Calculated properties

crystal; system; theory; remark; result
protonolysis reaction Mo(CH3O)2Cl2(g) + CH3OH(g) → Mo(CH3O)3Cl(g) + HCl(g); -; PW6B95-D3(BJ)//ωB97X-D3(BJ); the same calculation in ωB97M-V missed its lab check on transition metals' reaction enthalpies; enthalpy change from reactants to products at 298 K 26.0 kJ mol⁻¹
gas-phase ligand exchange between WH(CH3)5 and SiH4 to form WH2(CH3)4 and SiH3CH3; -; ωB97M-V//ωB97X-D3(BJ); not checked against measurements; "enthalpy change from reactants to products at 298 K -48.9 kJ mol⁻¹; ΔG_rxn (100 °C, 1 bar) -58.3 kJ mol⁻¹; ΔG_rxn (200 °C, 1 bar) -60.6 kJ mol⁻¹; ΔG_rxn (300 °C, 1 bar) -62.9 kJ mol⁻¹; ΔG_rxn (400 °C, 1 bar) -65.1 kJ mol⁻¹"
protonolysis reaction GeCl3OCH3(g) + CH3OH(g) → GeCl2(OCH3)2(g) + HCl(g); -; ωB97M-V//ωB97X-D3(BJ); -; "enthalpy change from reactants to products at 298 K 18.4 kJ mol⁻¹; ΔG_rxn (100 °C, 1 bar) 28.9 kJ mol⁻¹; ΔG_rxn (200 °C, 1 bar) 32.0 kJ mol⁻¹; ΔG_rxn (300 °C, 1 bar) 35.0 kJ mol⁻¹; ΔG_rxn (400 °C, 1 bar) 38.0 kJ mol⁻¹"
protonolysis reaction BCl(NH2)2(g) + NH3(g) → B(NH2)3(g) + HCl(g); -; PBE0-D3(BJ)//ωB97X-D3(BJ); -; enthalpy change from reactants to products at 298 K 17.7 kJ mol⁻¹
homogeneous gas-phase silylation step MoO2I2 + Si2Cl6 → MoO2(SiCl3)I + SiCl3I; -; PW6B95-D3(BJ)//ωB97X-D3(BJ); "not checked against measurements; a species has a lower, rearranged form"; enthalpy change from reactants to products at 298 K 48.4 kJ mol⁻¹
the gas-phase ligand exchange Sn(CH3)4 + BH3 → SnH(CH3)3 + BH2CH3; -; PBE0-D3(BJ)//ωB97X-D3(BJ); not checked against measurements; enthalpy change from reactants to products at 298 K -35.0 kJ mol⁻¹
the gas-phase abstraction Al(N(CH3)2)3 + NH2 → Al(CH3NCH2)(N(CH3)2)2 + NH3; -; PBE0-D3(BJ)//ωB97X-D3(BJ); -; enthalpy change from reactants to products at 298 K -70.6 kJ mol⁻¹
reaction CpNi(C3H5)(g) + GeH4(g) → CpNiH(g) + GeH3CH2CHCH2(g); -; PW6B95-D3(BJ)//ωB97X-D3(BJ); not checked against measurements; enthalpy change from reactants to products at 298 K 110.4 kJ mol⁻¹
insertion reaction ReCl5 + SiF2 → Re(SiClF2)Cl4 in the gas phase; -; ωB97M-V//ωB97X-D3(BJ); "this method missed its lab check on transition metals' reaction enthalpies; strong spin-orbit coupling is left out"; "enthalpy change from reactants to products at 298 K -189.6 kJ mol⁻¹; ΔG_rxn (100 °C, 1 bar) -131.3 kJ mol⁻¹; ΔG_rxn (200 °C, 1 bar) -114.7 kJ mol⁻¹; ΔG_rxn (300 °C, 1 bar) -98.1 kJ mol⁻¹; ΔG_rxn (400 °C, 1 bar) -81.6 kJ mol⁻¹"
homogeneous gas reaction in which Pt(CH2CHCH2)2 oxidatively adds N2H4 to afford Pt(CH2CHCH2)2(NH2)2; -; PW6B95-D3(BJ)//ωB97X-D3(BJ); "the same calculation in ωB97M-V missed its lab check on transition metals' reaction enthalpies; a species has a lower, rearranged form"; enthalpy change from reactants to products at 298 K 35.1 kJ mol⁻¹
gas-phase protolysis Ta((CH3)3CN)(N(CH3)2)3 + HCOOH → Ta((CH3)3CN)(N(CH3)2)2(HCOO) + HN(CH3)2; -; r²SCAN-D4//ωB97X-D3(BJ); the same calculation in ωB97M-V missed its lab check on transition metals' reaction enthalpies; enthalpy change from reactants to products at 298 K -84.5 kJ mol⁻¹
insertion reaction SiBr4 + SiF2 → SiBr3SiBrF2 in the gas phase; -; r²SCAN-D4//ωB97X-D3(BJ); -; enthalpy change from reactants to products at 298 K -162.1 kJ mol⁻¹
protonolysis reaction Ta(CH3)2Cl3(g) + HCl(g) → Ta(CH3)Cl4(g) + CH4(g); -; ωB97M-V//ωB97X-D3(BJ); this method missed its lab check on transition metals' reaction enthalpies; "enthalpy change from reactants to products at 298 K -137.4 kJ mol⁻¹; ΔG_rxn (100 °C, 1 bar) -134.4 kJ mol⁻¹; ΔG_rxn (200 °C, 1 bar) -133.2 kJ mol⁻¹; ΔG_rxn (300 °C, 1 bar) -131.7 kJ mol⁻¹; ΔG_rxn (400 °C, 1 bar) -130.1 kJ mol⁻¹"
the gas-phase reaction Hf(MeCp)2(CH3)2 + Si(OH)2(OSiH3)2 → Hf(OSi(OH)(OSiH3)2)(MeCp)2(CH3) + CH4; "second reactant: a molecular model of a geminal silanol; surface modeled: silica"; r²SCAN-D4//ωB97X-D3(BJ); not checked against measurements; enthalpy change from reactants to products at 298 K -214.4 kJ mol⁻¹
protonolysis reaction VCl4 + HN(CH3)2 → V(N(CH3)2)Cl3 + HCl in the gas phase; -; PBE0-D3(BJ)//ωB97X-D3(BJ); the same calculation in ωB97M-V missed its lab check on transition metals' reaction enthalpies; enthalpy change from reactants to products at 298 K -16.1 kJ mol⁻¹
the gas-phase protolysis SiHClI2 + HCl → SiCl2I2 + H2; -; PW6B95-D3(BJ)//ωB97X-D3(BJ); -; enthalpy change from reactants to products at 298 K -75.8 kJ mol⁻¹
the gas-phase abstraction Cu(hfac)(vtms) + OH → Cu(Si(CH2)(CH3)2(CHCH2))(hfac) + H2O; hfac: hexafluoroacetylacetonate, vtms: vinyltrimethylsilane, SiC5H12; r²SCAN-D4//ωB97X-D3(BJ); the same calculation in ωB97M-V missed its lab check on transition metals' reaction enthalpies; enthalpy change from reactants to products at 298 K -65.7 kJ mol⁻¹
insertion reaction Ga(CH3)3 + SiHCl → Ga(SiHClCH3)(CH3)2 in the gas phase; -; CCSD(T)//ωB97X-D3(BJ); -; enthalpy change from reactants to products at 298 K -209.1 kJ mol⁻¹
the gas-phase oxidative addition Rh(hfac)(CO) + N2H4 → Rh(hfac)(NH2)2(CO); hfac: hexafluoroacetylacetonate; r²SCAN-D4//ωB97X-D3(BJ); the same calculation in ωB97M-V missed its lab check on transition metals' reaction enthalpies; enthalpy change from reactants to products at 298 K -169.0 kJ mol⁻¹
homogeneous gas reaction in which Ni(CO)3 oxidatively adds HF to afford NiHF(CO)3; -; CCSD(T)//ωB97X-D3(BJ); "the same calculation in ωB97M-V missed its lab check on transition metals' reaction enthalpies; a large T1 diagnostic; the path may end in a higher isomer of the product"; enthalpy change from reactants to products at 298 K 81.6 kJ mol⁻¹
the gas-phase protolysis TaBr3F2 + HF → TaBr2F3 + HBr; -; r²SCAN-D4//ωB97X-D3(BJ); the same calculation in ωB97M-V missed its lab check on transition metals' reaction enthalpies; enthalpy change from reactants to products at 298 K -34.6 kJ mol⁻¹
gas-phase abstraction Pt(CH3)2(cod) + F → Pt(cyclo[CH2CH2CHCHCH2CHCHCH])(CH3)2 + HF; cod: 1,5-cyclooctadiene; PBE0-D3(BJ)//ωB97X-D3(BJ); the same calculation in ωB97M-V missed its lab check on transition metals' reaction enthalpies; enthalpy change from reactants to products at 298 K -190.5 kJ mol⁻¹
gas-phase reaction Ru(chd)(CO)2 + Si(OH)(NH2)3 → RuH(OSi(NH2)3)(chd)(CO)2; "second reactant: a molecular model of a silanol on nitride; surface modeled: silicon nitride; chd: 1,3-cyclohexadiene"; r²SCAN-D4//ωB97X-D3(BJ); "not checked against measurements; the new group bends back onto the metal, which a surface may not allow"; enthalpy change from reactants to products at 298 K -69.4 kJ mol⁻¹
gas-phase ligand exchange Ru(CH3)Cp(CO)2 + SiH3N(CH3)2 → Ru(N(CH3)2)Cp(CO)2 + SiH3CH3; -; PBE0-D3(BJ)//ωB97X-D3(BJ); not checked against measurements; enthalpy change from reactants to products at 298 K 62.1 kJ mol⁻¹
the gas-phase oxidative addition IrCp(CO) + GeH4 → IrH(GeH3)Cp(CO); -; r²SCAN-D4//ωB97X-D3(BJ); "the same calculation in ωB97M-V missed its lab check on transition metals' reaction enthalpies; strong spin-orbit coupling is left out"; enthalpy change from reactants to products at 298 K -282.2 kJ mol⁻¹
gas-phase ligand exchange between HfF4 and SiH(CH3)3 to form HfHF3 and SiF(CH3)3; -; ωB97M-V//ωB97X-D3(BJ); not checked against measurements; "enthalpy change from reactants to products at 298 K 56.2 kJ mol⁻¹; ΔG_rxn (100 °C, 1 bar) 51.9 kJ mol⁻¹; ΔG_rxn (200 °C, 1 bar) 50.7 kJ mol⁻¹; ΔG_rxn (300 °C, 1 bar) 49.5 kJ mol⁻¹; ΔG_rxn (400 °C, 1 bar) 48.2 kJ mol⁻¹"
protonolysis reaction MoH(O)2Br(g) + H2(g) → MoH2(O)2(g) + HBr(g); -; PBE0-D3(BJ)//ωB97X-D3(BJ); the same calculation in ωB97M-V missed its lab check on transition metals' reaction enthalpies; enthalpy change from reactants to products at 298 K 143.6 kJ mol⁻¹
gas-phase protolysis SiH(N(CH3)2)(OCH3)2 + CH3OH → Si(N(CH3)2)(OCH3)3 + H2; -; PBE0-D3(BJ)//ωB97X-D3(BJ); -; enthalpy change from reactants to products at 298 K -103.0 kJ mol⁻¹
the gas-phase ligand exchange WOF4 + SiCl(CH3)3 → WOClF3 + SiF(CH3)3; -; r²SCAN-D4//ωB97X-D3(BJ); not checked against measurements; enthalpy change from reactants to products at 298 K -14.2 kJ mol⁻¹
gas-phase reaction WCl5 + Si(OH)(NH2)3 → W(OSi(NH2)3)Cl4 + HCl; "second reactant: a molecular model of a silanol on nitride; surface modeled: silicon nitride"; PW6B95-D3(BJ)//ωB97X-D3(BJ); "not checked against measurements; the new group bends back onto the metal, which a surface may not allow; strong spin-orbit coupling is left out"; enthalpy change from reactants to products at 298 K -103.7 kJ mol⁻¹
vapor-phase protolysis MoO2Br2 + CH3C(O)OH -> MoO2(CH3C(O)O)Br + HBr; -; r²SCAN-D4//ωB97X-D3(BJ); the same calculation in ωB97M-V missed its lab check on transition metals' reaction enthalpies; enthalpy change from reactants to products at 298 K 12.1 kJ mol⁻¹
gas-phase ligand exchange between GaHF2 and SiH4 to form GaH2F and SiH3F; -; r²SCAN-D4//ωB97X-D3(BJ); not checked against measurements; enthalpy change from reactants to products at 298 K -32.5 kJ mol⁻¹